DFT results

C₂₆H₂₀N₂O₂S₄ (#2) was studied in r2SCAN+rVV10, where its calculated band-gap energy equals 1.00 eV.
C13H12N2O3 (P-1) was studied in HSE06, where its calculated band-gap energy equals 4.02 eV.
MgMnV₄O₁₂ (#1) was studied in HSE06, where its calculated band-gap energy equals 2.31 eV.
As measured, BaMnSnS4 (Fdd2) has a band gap of 1.9 eV (orthorhombic). Within HSE06, BaMnSnS₄ (#43) is found to have a calculated band-gap energy of 3.17 eV.
YScAl (Cmcm) was studied in r²SCAN, where its calculated band-gap energy equals 0.00 eV.
Within HSE06, LiPr₂RuO₆ (#14) (remark: 4f levels left out) is found to have a calculated band-gap energy of 2.56 eV.
SrLuCuS₃ (#63) was studied in HSE06, where its calculated band-gap energy equals 2.26 eV.
VSb₂F₈ (#15) was studied in HSE06, where its calculated band-gap energy equals 2.77 eV.
C₁₈H₁₅ClN₄O₂ (#2) was studied in HSE06, where its calculated band-gap energy equals 2.17 eV.
Ni₄AmO₈ (#12) was studied in HSE06, where its calculated band-gap energy equals 1.57 eV.
Cs3Li2CeBr8 (P-3m1) was studied in HSE06, where its calculated band-gap energy equals 4.13 eV.
Li4NiV3(PO4)4 (Pm) was studied in r2SCAN+U, where its calculated band-gap energy equals 1.41 eV.